Simulation summary

Within OFR2, LaAlGe2 in P-3m1 is found to have a mean density of states in a window of roughly ±0.4 eV centred on EF of 0.353 states/eV per atom.
Within r2SCAN+SOC, a neutral aluminum vacancy (site 1 of 4) in NbMoAg₂Al₄ in Pmm2 (32-atom host supercell) is found to have a mean density of states in a window of roughly ±0.4 eV centred on EF of 0.713 states/eV per atom.
CaGe₂P₂ in R3̄m was studied in rVV10, where its mean density of states in a window of roughly ±0.4 eV centred on EF equals 0.105 states/eV per atom.
Within GGA-PBEsol, cubic Laves phase GdNi₂ is found to have a mean density of states in a window of roughly ±0.4 eV centred on EF of 0.699 states/eV per atom, a DOS spin polarization near EF of -2.79 % and a maximum atom-resolved spin moment of 6.984 μB.
Within optPBE-vdW, substitutional bismuth on the hafnium site (next to 6 Se) in Hf₂SnSe₄Te₂ in P3m1 (site fraction 1/8) is found to have a mean density of states in a window of roughly ±0.4 eV centred on EF of 0.313 states/eV per atom.
Substitutional gold on the palladium site (3-fold site) in Sr₂Pd₄As₃ in I4̄m2 (site fraction 1/20) was studied in r2SCAN meta-GGA, where its mean density of states in a window of roughly ±0.4 eV centred on EF equals 0.374 states/eV per atom.
Within GGA-PBEsol, the neutral fluorine self-interstitial in NiRhF₆ in P312 (24-atom host supercell) is found to have a mean density of states in a window of roughly ±0.4 eV centred on EF of 0.592 states/eV per atom, a DOS spin polarization near EF of -45.01 %, a M_tot per cell of 7.956 μB and a maximum atom-resolved spin moment of 1.701 μB.
Within r2SCAN meta-GGA, substitutional scandium on the chromium site in MgCrO₃ in R3̄ (site fraction 1/8) is found to have a mean density of states in a window of roughly ±0.4 eV centred on EF of 0.338 states/eV per atom, a DOS spin polarization near EF of 100 %, a M_tot per cell of 13 μB and a maximum atom-resolved spin moment of 1.872 μB.